Calculated properties

alpha-Al₂O₃ (0001) after chlorination, with 5.1 singly coordinated Cl and 5.1 bridging OH per nm², etch step *AlCl + HF(g) → *AlCl-F + H (on 1 O) (HF splitting its H-F bond), computational cell spanning 1.37 nm² in the surface plane; HSE06-D3(BJ)//r2SCAN+rVV10; calculated HOMO–LUMO gap of the thin slab before the step, including surface states: 6.88 eV; pre-reaction highest occupied energy level of the slab with respect to vacuum: -9.46 eV; vacuum-aligned LUMO level of the starting slab: -2.58 eV; calculated thin-slab energy gap with the products still on the surface, taking surface states into account: 6.42 eV
β-Si3N4(0001) with 6.0 NH2 and 6.0 NH per nm², etch step (*N)2(*NH)Si(OH) + H2O(g) + NH3(g) → (*N)2Si(OH)2···*NH2 + NH3(g) (H2O adding across the Si-N back bond (to *NH), with NH3 as the proton's relay), 1.50 nm² cell; r2SCAN+rVV10 (remark: the saddle covers only a later part of the step); calculated band gap of the thin slab at the transition state, including surface states: 3.66 eV
Ge(100)-(2×1):H with one H per dimer atom, etch step (*Ge)2(*GeH)Ge(OH) + H2O(g) + NH3(g) → (*Ge)2Ge(OH)2 + *GeH2 + NH3(g) (H2O breaking the Ge-Ge dimer bond, with NH3 as the proton's relay), computational cell spanning 1.28 nm² in the surface plane; HSE06-D3(BJ)//r2SCAN+rVV10 (remark: its k-points omit Γ, so the gap may be too wide; other bonds change too); calculated HOMO–LUMO gap of the thin slab after the step (including surface states, any gaseous product removed): 1.83 eV; highest occupied energy level of the slab relative to vacuum after the reaction step and removal of any gaseous product: -4.98 eV; lowest unoccupied eigenvalue of the reacted slab, referenced to the vacuum level, with no gas-phase products present: -3.15 eV
α-cristobalite SiO₂(101) with a single-silanol density of 4.9 nm⁻², reaction O-H* + Ta(NtBu)(NMe2)3 → O-Ta(NtBu)(NMe2)2* + HNMe2 (first ligand exchange), calculated in a cell of 1.63 square nanometers; HSE06-D3(BJ)//r2SCAN+rVV10; calculated HOMO–LUMO gap of the thin slab before reaction (including surface states): 7.76 eV; vacuum-aligned highest occupied eigenvalue of the initial slab: -9.20 eV; E_LUMO − E_vac of the slab before reaction: -1.44 eV; calculated thin-slab band gap including surface states at the transition state: 5.04 eV; calculated HOMO–LUMO gap of the thin slab after reaction (including surface states, any gaseous by-product removed): 5.21 eV; highest occupied level of the slab relative to the vacuum level after the reaction and removal of any gaseous product: -6.06 eV